monoclinic hafnia (P2₁/c, no. 14), nitrogen–zirconium defect pair (Nᵢ–Zr_{Hf}), charge +2, spin 1/2, about C1 symmetry, nucleus: O with 3 Hf at 2.08 to 2.26 Å and 1 Zr at 2.20 Å, 2.42 Å from the atom with the most spin by HSE06 hybrid DFT -> isotropic ¹⁷O hyperfine coupling a -12.7 MHz, axial ¹⁷O hyperfine coupling b (A∥ = a + 2b) -3.54 MHz, quadrupole coupling eQVzz/h of ¹⁷O -1.15 MHz, field-gradient asymmetry η 0.42, net spin on the atom (in its Voronoi cell) 0.019 electrons, net s spin on the atom (in its PAW sphere) 0.002 electrons
θ-aluminum oxide (C2/m, no. 12), vacancy–magnesium defect pair (v_{Al}–Mg_{Al}), charge -1, spin 3/2, on the Al site with 4 O at a mean 1.77 Å and the Al site with 6 O at a mean 1.93 Å, about Cs symmetry, nucleus: O with 2 Al at 1.90 Å, with the most spin by DD-PBE0 on HSE06 geometries (remark: the ground state is unsure) -> isotropic ¹⁷O hyperfine coupling a -17.7 MHz, axial ¹⁷O hyperfine coupling b (A∥ = a + 2b) -45.2 MHz, quadrupole coupling eQVzz/h of ¹⁷O -15.8 MHz, net spin on the atom (in its Voronoi cell) 0.925 electrons